Calculated properties

r²SCAN+rVV10 gives the reaction Si-O + HCl → Si-Cl + H-O of one molecule with one Si-O bond in organosilicate glass (SiCOH) with two methyl groups to three Si (modelled as Si27C18O45H54) (at one 1.62 Å bond picked as typical, with the attacked Si bonded to 3 O and 1 C, and the leaving O to 2 Si at an angle of 150° to the bond) (remark: this method missed its lab check on reaction energies; the glass is a bond-switching model) a free energy of reaction (each gas at 1 bar, 25 °C) of 1.05 eV, a free energy of reaction (each gas at 1 bar, 400 °C) of 1.61 eV and a free energy of reaction (each gas at 1 bar, 900 °C) of 2.32 eV. r²SCAN+rVV10 gives the reaction Si-O + HF → Si-F + H-O of one molecule with one Si-O bond in OSG (SiCOH) with one methyl group per Si atom (modeled as Si22C22O33H66) (attack on Si bonded to 3 O and 1 C, cleaving one typical 1.63 Å bond to O that bridges 2 Si at 133°) (remark: this method missed its lab check on reaction energies; the glass is a bond-switching model) a free energy of reaction (each gas at 1 bar, 25 °C) of 0.10 eV, a free energy of reaction (each gas at 1 bar, 400 °C) of 0.64 eV and a free energy of reaction (each gas at 1 bar, 900 °C) of 1.33 eV. r²SCAN+rVV10 predicts that the reaction Hf-O + H2 → Hf-H + H-O of one molecule with one Hf-O bond in amorphous HfO2 (at one 2.17 Å bond picked as typical, with the attacked Hf bonded to 7 O, and the leaving O to 4 Hf at angles of 101°, 106° and 130° to the bond) (remark: this method missed its lab check on reaction energies; a learned potential made the glass; other bonds change too; the search is unsure in glasses with a metal; the attacked bond doesn't fully break) has a free energy of reaction (each gas at 1 bar, 25 °C) of 2.57 eV, a free energy of reaction (each gas at 1 bar, 400 °C) of 3.08 eV and a free energy of reaction (each gas at 1 bar, 900 °C) of 3.76 eV. r²SCAN+rVV10 predicts that the reaction Si-OH + HF → Si-F + H2O of one molecule with one Si-OH bond in amorphous SiO2 with one OH group to six Si (modelled as Si36O75H6) (at one 1.62 Å bond picked for a low transition state, with the attacked Si bonded to 4 O, and the leaving O to 1 H and 1 Si at an angle of 118° to the bond) (remark: this method missed its lab check on reaction energies; the glass is a bond-switching model) has a free energy of reaction (each gas at 1 bar, with the by-product removed to the gas, 25 °C) of -0.32 eV, a free energy of reaction (each gas at 1 bar, with the by-product removed to the gas, 400 °C) of -0.34 eV and a free energy of reaction (each gas at 1 bar, with the by-product removed to the gas, 900 °C) of -0.36 eV. r²SCAN+rVV10 predicts that the reaction Si-O + HCl → Si-Cl + H-O of one molecule with one Si-O bond in a-SiO2 (single 1.63 Å bond picked for low TS energy, attacked Si 4-fold coordinated by O, leaving O 2-fold coordinated by Si, bond angle at that O 122°) (remark: this method missed its lab check on reaction energies; a learned potential made the glass) has a free energy of reaction (each gas at 1 bar, 25 °C) of 0.91 eV, a free energy of reaction (each gas at 1 bar, 400 °C) of 1.44 eV and a free energy of reaction (each gas at 1 bar, 900 °C) of 2.11 eV. r²SCAN+rVV10 predicts that the reaction Si-O + H2O → Si-OH + H-O of one molecule with one Si-O bond in borophosphosilicate glass with three B and two P to 14 Si (modelled as Si28B6P4O75) (at one 1.64 Å bond picked as typical, with the attacked Si bonded to 4 O, and the leaving O to 2 Si at an angle of 128° to the bond) (remark: this method missed its lab check on reaction energies; the glass is a bond-switching model) has a free energy of reaction (each gas at 1 bar, 25 °C) of 0.56 eV, a free energy of reaction (each gas at 1 bar, 400 °C) of 1.16 eV and a free energy of reaction (each gas at 1 bar, 900 °C) of 1.91 eV. r²SCAN+rVV10 predicts that the reaction Ta-O + NH3 → Ta-NH2 + H-O of one molecule with one Ta-O bond in a-Ta2O5 (single 2.04 Å bond picked for low TS energy, attacked Ta 6-fold coordinated by O, leaving O 2-fold coordinated by Ta, bond angle at that O 159°) (remark: this method missed its lab check on reaction energies; a learned potential made the glass; other bonds change too; the search is unsure in glasses with a metal; the attacked bond doesn't fully break; includes a lasting rearrangement of the glass) has a free energy of reaction (each gas at 1 bar, 25 °C) of 0.34 eV, a free energy of reaction (each gas at 1 bar, 400 °C) of 1.00 eV and a free energy of reaction (each gas at 1 bar, 900 °C) of 1.84 eV. r²SCAN+rVV10 gives the reaction Si-CH3 + H2S → Si-SH + CH4 of one molecule with one Si-CH3 bond in amorphous hydrogenated silicon carbonitride (a-SiCN:H) containing 39 at.% hydrogen (Si36N22C28H54 model) (for one 1.85 Å bond taken as typical, with C (coordinated to 3 H and 1 Si, at 110°, 111° and 111° to the bond) displaced from the attacked Si (coordinated to 1 H, 2 N and 1 C)) (remark: this method missed its lab check on reaction energies; the glass is a bond-switching model) a free energy of reaction (each gas at 1 bar, with the by-product removed to the gas, 25 °C) of -0.71 eV, a free energy of reaction (each gas at 1 bar, with the by-product removed to the gas, 400 °C) of -0.62 eV and a free energy of reaction (each gas at 1 bar, with the by-product removed to the gas, 900 °C) of -0.48 eV. r²SCAN+rVV10 gives the reaction B-O + NH3 → B-NH2 + H-O of one molecule with one B-O bond in borosilicate glass (BSG) with 4 B atoms per 15 Si atoms (Si30B8O72 cell) (at one B–O–B linkage of 130°, 1.37 Å breaking bond selected for a low-energy final state, target B bonded to 3 O, leaving O to 2 B) (remark: this method missed its lab check on reaction energies; the glass is a bond-switching model) a free energy of reaction (each gas at 1 bar, 25 °C) of -0.12 eV, a free energy of reaction (each gas at 1 bar, 400 °C) of 0.45 eV and a free energy of reaction (each gas at 1 bar, 900 °C) of 1.15 eV. r²SCAN+rVV10 gives the reaction La-O + HF → La-F + H-O of one molecule with one La-O bond in a-LaAlO3 (a single bond of length 2.79 Å selected for low TS energy, target La bound to 6 O, departing O bound to 4 La at 87°, 127° and 130° from the bond) (remark: this method missed its lab check on reaction energies; a learned potential made the glass; other bonds change too; the search is unsure in glasses with a metal; the molecule falls apart with no barrier; the attacked bond doesn't fully break) a free energy of reaction (each gas at 1 bar, 25 °C) of -1.56 eV, a free energy of reaction (each gas at 1 bar, 400 °C) of -0.96 eV and a free energy of reaction (each gas at 1 bar, 900 °C) of -0.19 eV. r²SCAN+rVV10 predicts that the reaction Si-N + NH3 → Si-NH2 + H-N of one molecule with one Si-N bond in a-Hf2Si2O5N2 (one representative 1.72 Å bond, attacked Si coordinated by 2 O and 2 N, leaving N by 3 Si at 109° and 128° to that bond) (remark: this method missed its lab check on reaction energies; a learned potential made the glass; other bonds change too; the search is unsure in glasses with a metal; the attacked bond doesn't fully break) has a free energy of reaction (each gas at 1 bar, 25 °C) of 2.01 eV, a free energy of reaction (each gas at 1 bar, 400 °C) of 2.68 eV and a free energy of reaction (each gas at 1 bar, 900 °C) of 3.53 eV. r²SCAN+rVV10 gives the reaction Y-O + H2O → Y-OH + H-O of one molecule with one Y-O bond in a-Y2O3 (at one 2.27 Å bond picked for a low product and as typical, with the attacked Y bonded to 7 O, and the leaving O to 4 Y at angles of 93°, 123° and 133° to the bond) (remark: this method missed its lab check on reaction energies; a learned potential made the glass; other bonds change too; the search is unsure in glasses with a metal; the attacked bond doesn't fully break) a free energy of reaction (each gas at 1 bar, 25 °C) of -1.06 eV, a free energy of reaction (each gas at 1 bar, 400 °C) of -0.43 eV and a free energy of reaction (each gas at 1 bar, 900 °C) of 0.37 eV. r²SCAN+rVV10 gives the reaction Si-N + CH3OH → Si-OCH3 + H-N of one molecule with one Si-N bond in amorphous hydrogenated silicon nitride (SiN:H) with 20 atomic percent hydrogen (simulation cell Si44N62H26) (one representative 1.74 Å bond, attacked Si coordinated by 1 H and 3 N, leaving N by 3 Si at 111° and 126° to that bond) (remark: this method missed its lab check on reaction energies; the glass is a bond-switching model; the attacked bond doesn't fully break) a free energy of reaction (each gas at 1 bar, 25 °C) of 2.84 eV, a free energy of reaction (each gas at 1 bar, 400 °C) of 3.64 eV and a free energy of reaction (each gas at 1 bar, 900 °C) of 4.66 eV. r²SCAN+rVV10 gives the reaction Si-O + HF → Si-F + H-O of one molecule with one Si-O bond in organosilicate glass (SiCOH) with one methyl group to three Si (modelled as Si30C10O55H30) (at one 1.63 Å bond picked for a low product, with the attacked Si bonded to 3 O and 1 C, and the leaving O to 2 Si at an angle of 151° to the bond) (remark: this method missed its lab check on reaction energies; the glass is a bond-switching model) a free energy of reaction (each gas at 1 bar, 25 °C) of -0.47 eV, a free energy of reaction (each gas at 1 bar, 400 °C) of 0.09 eV and a free energy of reaction (each gas at 1 bar, 900 °C) of 0.79 eV. r²SCAN+rVV10 gives the reaction Si-F + HF → Si-F + HF of one molecule with one Si-F bond in FSG dielectric (SiOF) with [F] = 7 at.% (Si36F8O68) (at one 1.58 Å bond picked for a low transition state, with the attacked Si bonded to F at 1.58, O at 1.60, O at 1.61 and O at 1.61 Å, and the leaving F to Si at 1.58 Å, the 1st of 2 such) (remark: this method missed its lab check on reaction energies; the glass is a bond-switching model; an exchange, so it measures only a rearrangement of the glass) a free energy of reaction (each gas at 1 bar, with the by-product removed to the gas, 25 °C) of 0.00 eV, a free energy of reaction (each gas at 1 bar, with the by-product removed to the gas, 400 °C) of 0.00 eV and a free energy of reaction (each gas at 1 bar, with the by-product removed to the gas, 900 °C) of 0.00 eV. r²SCAN+rVV10 gives the reaction Si-O + H2 → Si-H + H-O of one molecule with one Si-O bond in amorphous HfSiO4 (at one 1.65 Å bond picked as typical, with the attacked Si bonded to 4 O, and the leaving O to 1 Si and 2 Hf at angles of 95° and 127° to the bond) (remark: this method missed its lab check on reaction energies; a learned potential made the glass; other bonds change too; the search is unsure in glasses with a metal) a free energy of reaction (each gas at 1 bar, 25 °C) of 1.99 eV, a free energy of reaction (each gas at 1 bar, 400 °C) of 2.48 eV and a free energy of reaction (each gas at 1 bar, 900 °C) of 3.15 eV. r²SCAN+rVV10 gives the reaction Si-O + H2O → Si-OH + H-O of one molecule with one Si-O bond in amorphous MgSiO3 (at one 1.55 Å bond picked for a low transition state, with the attacked Si bonded to 4 O, and the leaving O to 1 Si and 1 Mg at an angle of 151° to the bond) (remark: this method missed its lab check on reaction energies; a learned potential made the glass; other bonds change too; the search is unsure in glasses with a metal; the attacked bond doesn't fully break) a free energy of reaction (each gas at 1 bar, 25 °C) of 0.20 eV, a free energy of reaction (each gas at 1 bar, 400 °C) of 0.86 eV and a free energy of reaction (each gas at 1 bar, 900 °C) of 1.70 eV. r²SCAN+rVV10 gives the reaction Si-CH3 + H2O → Si-OH + CH4 of one molecule with one Si-CH3 bond in a-SiC:H with 42 at.% H (modeled as Si40C44H60) (at a representative 1.88 Å Si–C bond, with the attacked Si coordinated by 4 C, and the leaving C by 3 H and 1 Si at 106°, 108° and 120° to that bond) (remark: this method missed its lab check on reaction energies; the glass is a bond-switching model) a free energy of reaction (each gas at 1 bar, with the by-product removed to the gas, 25 °C) of -1.24 eV, a free energy of reaction (each gas at 1 bar, with the by-product removed to the gas, 400 °C) of -1.22 eV and a free energy of reaction (each gas at 1 bar, with the by-product removed to the gas, 900 °C) of -1.18 eV. r²SCAN+rVV10 gives the reaction Al-O + HCl → Al-Cl + H-O of one molecule with one Al-O bond in a-Al2O3 (bond selected as typical, Al–O distance 1.77 Å, first shell of 5 O for the attacked Al and 3 Al for the leaving O, Al–O–Al angles involving the bond 130°, 134°) (remark: this method missed its lab check on reaction energies; a learned potential made the glass; other bonds change too; the search is unsure in glasses with a metal; the molecule falls apart with no barrier; the attacked bond doesn't fully break; counted from a lower form of the glass) a free energy of reaction (each gas at 1 bar, 25 °C) of 2.78 eV, a free energy of reaction (each gas at 1 bar, 400 °C) of 3.41 eV and a free energy of reaction (each gas at 1 bar, 900 °C) of 4.24 eV. r²SCAN+rVV10 gives the reaction Zr-O + NH3 → Zr-NH2 + H-O of one molecule with one Zr-O bond in amorphous ZrO2 (at one 2.02 Å bond picked as typical, with the attacked Zr bonded to 7 O, and the leaving O to 3 Zr at angles of 107° and 145° to the bond) (remark: this method missed its lab check on reaction energies; a learned potential made the glass; other bonds change too; the search is unsure in glasses with a metal; the attacked bond doesn't fully break) a free energy of reaction (each gas at 1 bar, 25 °C) of 2.34 eV, a free energy of reaction (each gas at 1 bar, 400 °C) of 3.02 eV and a free energy of reaction (each gas at 1 bar, 900 °C) of 3.89 eV. r²SCAN+rVV10 gives the reaction Si-O + HBr → Si-Br + H-O of one molecule with one Si-O bond in glassy phosphosilicate network of composition Si32P4O74 with 0.125 P atoms per Si (single 1.63 Å bond picked for low TS energy, attacked Si 4-fold coordinated by O, leaving O 2-fold coordinated by Si, bond angle at that O 126°) (remark: this method missed its lab check on reaction energies; the glass is a bond-switching model; the attacked bond doesn't fully break) a free energy of reaction (each gas at 1 bar, 25 °C) of 0.88 eV, a free energy of reaction (each gas at 1 bar, 400 °C) of 1.45 eV and a free energy of reaction (each gas at 1 bar, 900 °C) of 2.16 eV. r²SCAN+rVV10 predicts that the reaction Al-O + HF → Al-F + H-O of one molecule with one Al-O bond in a-Zr2Al2O7 (local environment of one typical 1.85 Å bond: 6 O around the attacked Al, 2 Al and 1 Zr around the leaving O, whose remaining bonds make 111° and 114° with that bond) (remark: this method missed its lab check on reaction energies; a learned potential made the glass; other bonds change too; the search is unsure in glasses with a metal; the molecule falls apart with no barrier; the attacked bond doesn't fully break) has a free energy of reaction (each gas at 1 bar, 25 °C) of -0.01 eV, a free energy of reaction (each gas at 1 bar, 400 °C) of 0.60 eV and a free energy of reaction (each gas at 1 bar, 900 °C) of 1.39 eV. r²SCAN+rVV10 gives the reaction B-N + HF → B-F + H-N of one molecule with one B-N bond in SiBCN glass (H atomic fraction 8%, model stoichiometry Si₂₈B₂₄N₅₄C₈H₁₀) (reaction at one typical bond 1.51 Å long, with 2 N and 1 C around the attacked boron and 1 B and 2 Si around the outgoing nitrogen, whose remaining bonds lie 124° and 140° from the reacting bond) (remark: this method missed its lab check on reaction energies; the glass is a bond-switching model; this glass's gap and easiest reactions may be those of defects; the attacked bond doesn't fully break) a free energy of reaction (each gas at 1 bar, 25 °C) of -0.32 eV, a free energy of reaction (each gas at 1 bar, 400 °C) of 0.27 eV and a free energy of reaction (each gas at 1 bar, 900 °C) of 1.03 eV. r²SCAN+rVV10 gives the reaction Si-Si + H2O → Si-OH + H-Si of one molecule with one Si-Si bond in a-Si:H with C_H = 10 at.% (simulation cell: H12Si108) (at one 2.45 Å bond picked for a low transition state, with the attacked Si bonded to 1 H and 3 Si, and the leaving Si to 4 Si at angles of 109°, 119° and 122° to the bond) (remark: this method missed its lab check on reaction energies; a learned potential made the glass; some cells of the glass have a lower form; includes a settling of the glass itself) a free energy of reaction (each gas at 1 bar, 25 °C) of -1.58 eV, a free energy of reaction (each gas at 1 bar, 400 °C) of -1.03 eV and a free energy of reaction (each gas at 1 bar, 900 °C) of -0.34 eV. r²SCAN+rVV10 gives the reaction Si-O + H2O → Si-OH + H-O of one molecule with one Si-O bond in amorphous Na2Si2O5 (at one 1.58 Å bond picked as typical, with the attacked Si bonded to 4 O, and the leaving O to 1 Si and 3 Na at angles of 92°, 108° and 132° to the bond) (remark: this method missed its lab check on reaction energies; a learned potential made the glass; other bonds change too; the search is unsure in glasses with a metal; the attacked bond doesn't fully break) a free energy of reaction (each gas at 1 bar, 25 °C) of 0.57 eV, a free energy of reaction (each gas at 1 bar, 400 °C) of 1.20 eV and a free energy of reaction (each gas at 1 bar, 900 °C) of 2.01 eV. r²SCAN+rVV10 predicts that the reaction Si-C + HCl → Si-Cl + H-C of one molecule with one Si-C bond in hybrid organosilica glass (SiCOH) with CH2 substituted for one in four bridging oxygens (simulation cell Si32C16O48H32) (scissile bond of 1.9 Å chosen to give a low-energy product, attacked Si center bearing 1 O and 3 C, departing C bearing 2 H and 2 Si, angled 108°, 109° and 117° from that bond) (remark: this method missed its lab check on reaction energies; the glass is a bond-switching model) has a free energy of reaction (each gas at 1 bar, 25 °C) of -0.52 eV, a free energy of reaction (each gas at 1 bar, 400 °C) of 0.02 eV and a free energy of reaction (each gas at 1 bar, 900 °C) of 0.71 eV. r²SCAN+rVV10 predicts that the reaction Si-N + HCl → Si-Cl + H-N of one molecule with one Si-N bond in amorphous Si3N4 (at one 1.66 Å bond picked for a low product, with the attacked Si bonded to 4 N, and the leaving N to 3 Si at angles of 113° and 121° to the bond) (remark: this method missed its lab check on reaction energies; a learned potential made the glass; other bonds change too; the molecule splits at another bond first; the attacked bond doesn't fully break) has a free energy of reaction (each gas at 1 bar, 25 °C) of 0.51 eV, a free energy of reaction (each gas at 1 bar, 400 °C) of 1.14 eV and a free energy of reaction (each gas at 1 bar, 900 °C) of 1.95 eV. r²SCAN+rVV10 gives the reaction Si-O + H2 → Si-H + H-O of one molecule with one Si-O bond in H-containing amorphous SiOCN (11 at.% H, simulated as Si40O40N18C10H14) (attack on Si bonded to 3 O and 1 C, cleaving one typical 1.63 Å bond to O that bridges 2 Si at 160°) (remark: this method missed its lab check on reaction energies; the glass is a bond-switching model) a free energy of reaction (each gas at 1 bar, 25 °C) of 2.75 eV, a free energy of reaction (each gas at 1 bar, 400 °C) of 3.23 eV and a free energy of reaction (each gas at 1 bar, 900 °C) of 3.86 eV. r²SCAN+rVV10 predicts that the reaction Al-N + NH3 → Al-NH2 + H-N of one molecule with one Al-N bond in amorphous AlN (at one 1.9 Å bond picked as typical, with the attacked Al bonded to 4 N, and the leaving N to 4 Al at angles of 112°, 116° and 121° to the bond) (remark: this method missed its lab check on reaction energies; a learned potential made the glass; other bonds change too; the search is unsure in glasses with a metal; the attacked bond doesn't fully break) has a free energy of reaction (each gas at 1 bar, 25 °C) of 2.40 eV, a free energy of reaction (each gas at 1 bar, 400 °C) of 3.08 eV and a free energy of reaction (each gas at 1 bar, 900 °C) of 3.96 eV. r²SCAN+rVV10 gives the reaction Ga-O + HF → Ga-F + H-O of one molecule with one Ga-O bond in a-InGaZnO4 (at one 1.92 Å bond picked as typical, with the attacked Ga bonded to 5 O, and the leaving O to 1 Ga, 2 Zn and 1 In at angles of 102°, 105° and 109° to the bond) (remark: this method missed its lab check on reaction energies; a learned potential made the glass; other bonds change too; the search is unsure in glasses with a metal; the molecule falls apart with no barrier; the attacked bond doesn't fully break; includes a lasting rearrangement of the glass) a free energy of reaction (each gas at 1 bar, 25 °C) of -0.31 eV, a free energy of reaction (each gas at 1 bar, 400 °C) of 0.27 eV and a free energy of reaction (each gas at 1 bar, 900 °C) of 1.02 eV. r²SCAN+rVV10 predicts that the reaction La-O + HF → La-F + H-O of one molecule with one La-O bond in a-La2O3 (single 2.36 Å bond picked for low TS energy, attacked La 6-fold coordinated by O, leaving O 3-fold coordinated by La with its other bonds at 106° and 106° to this one) (remark: this method missed its lab check on reaction energies; a learned potential made the glass; other bonds change too; the search is unsure in glasses with a metal; the molecule falls apart with no barrier; the attacked bond doesn't fully break) has a free energy of reaction (each gas at 1 bar, 25 °C) of -2.15 eV, a free energy of reaction (each gas at 1 bar, 400 °C) of -1.64 eV and a free energy of reaction (each gas at 1 bar, 900 °C) of -0.98 eV. r²SCAN+rVV10 predicts that the reaction Si-O + HF → Si-F + H-O of one molecule with one Si-O bond in amorphous SiO_x network with stoichiometry x = 1.75 (represented by Si40O70) (attack on Si bonded to 4 O, cleaving one typical 1.62 Å bond to O that bridges 2 Si at 125°) (remark: this method missed its lab check on reaction energies; the glass is a bond-switching model; the attacked bond doesn't fully break) has a free energy of reaction (each gas at 1 bar, 25 °C) of 0.77 eV, a free energy of reaction (each gas at 1 bar, 400 °C) of 1.34 eV and a free energy of reaction (each gas at 1 bar, 900 °C) of 2.08 eV.